Simulation summary

LaCoNiAs$_{2}$(100) surface (space group I$\bar{4}$m2), 6.1 Å film | HSE06 hybrid DFT | density of states within about 0.2 eV of the Fermi energy 0.263 states/eV per atom | spin polarisation of the electronic states near the Fermi level 5.87 % | largest local magnetic moment (spin contribution) 1.786 Bohr magnetons
TiW$_{4}$(110) surface (space group I4/m), 14.9 Å film | r2SCAN+rVV10 | density of states within about 0.2 eV of the Fermi energy 0.729 states/eV per atom
CoFe (space group Pm-3m), (110) surface, 4.0 Å film | r2SCAN meta-GGA | density of states within about 0.2 eV of the Fermi energy 0.633 states/eV per atom | spin polarisation of the electronic states near the Fermi level -61.72 % | largest local magnetic moment (spin contribution) 3.083 Bohr magnetons | orbital magnetic moment of the most magnetic element 0.058 Bohr magnetons
LaYRhCu(110) surface (space group F$\bar{4}$3m), 7.4 Å film | DFT (PBEsol) (remark: doubtful) | density of states within about 0.2 eV of the Fermi energy 0.841 states/eV per atom
Ta$_{5}$Sb$_{4}$(001) surface (space group I4/m), 5.3 Å film | HSE06 hybrid DFT | density of states within about 0.2 eV of the Fermi energy 0.541 states/eV per atom
Zr$_{6}$ZnSb$_{2}$(10$\bar{1}$0) surface (space group P$\bar{6}$2m), 19.8 Å film | r2SCAN meta-GGA | density of states within about 0.2 eV of the Fermi energy 0.796 states/eV per atom
CoGe$_{2}$(101) surface (space group I4/mcm), 7.5 Å film | r2SCAN meta-GGA | density of states within about 0.2 eV of the Fermi energy 0.543 states/eV per atom
Cu$_{2}$TiTe$_{3}$ (space group P2$_{1}$/m), nanosheet, 1 layer | r2SCAN+D3(BJ) | density of states within about 0.2 eV of the Fermi energy 0.195 states/eV per atom
ScCoH$_{3}$(100) surface (space group Cmcm), 5.2 Å film | HSE06 hybrid DFT | density of states within about 0.2 eV of the Fermi energy 0.089 states/eV per atom | spin polarisation of the electronic states near the Fermi level 77.81 % | largest local magnetic moment (spin contribution) 1.694 Bohr magnetons
Ti$_{3}$TaIn$_{2}$(110) surface (space group P4/mmm), 4.6 Å film | r2SCAN+SOC | density of states within about 0.2 eV of the Fermi energy 1.401 states/eV per atom
Ti$_{2}$RuAu(110) surface (space group P4/mmm), 4.3 Å film | DFT (PBEsol) | density of states within about 0.2 eV of the Fermi energy 1.145 states/eV per atom
SrPdIn$_{4}$(100) surface (space group P2$_{1}$/m), 13.2 Å film | DFT (PBEsol) | density of states within about 0.2 eV of the Fermi energy 0.437 states/eV per atom